DFT results

Crystal; Space group; System; Functional; Remark; Result
AlN(0001) with 0.75 F per top-layer Al atom; -; "surface Al atom (bonded to 3 N and F; 1.8 Å below the adsorbate-free surface's top heavy atom) beside intact adsorbed HF, coverage 1.00 per nm²"; r2SCAN on r2SCAN+rVV10 geometries; "the slab has an unscreened polarization field; partly dissociated, with a bond stretched by over 18%; a bond of the surface opens"; "ground-state Bader charge of Al 2.42 e; Bader charge of Al with the core hole (hole charge included) 2.67 e"
F-terminated monoclinic HfO2(001) (7.6 bridging F/nm²); -; Al atom (bonded to 3 Cl, and to O of the surface) of intact adsorbed AlCl3, coverage 0.95 per nm²; r2SCAN on r2SCAN+rVV10 geometries; "one of several forms of this termination; the surface is metastable, as it has a lower form"; "ground-state Bader charge of Al 2.41 e; Bader charge of Al with the core hole (hole charge included) 2.62 e; core-hole-induced increase in the adsorbate's Bader electron count (overestimates CT) 0.20"
4H-SiC; P63mc; Al on Si's site next to N on C's site, 4H polytype, charge 0, on the Si site with 4 C at 1.88 to 1.89 Å and the C site with 4 Si at 1.88 to 1.90 Å, atom: Al with 3 C at 1.96 to 1.97 Å and 1 N at 2.00 Å, part of the defect; DFT-r2SCAN; -; ground-state Bader charge of Al 2.31 e
dinickel silicide; Pnma, #62; Al_Si; DFT-r2SCAN; -; "Al Bader charge 2.05 e; Al magnetic moment 0 μ_B; relaxation volume 1.6 Å³; nearest Al–Ni separation 2.35 angstrom; nearest Al–Si separation 3.03 angstrom"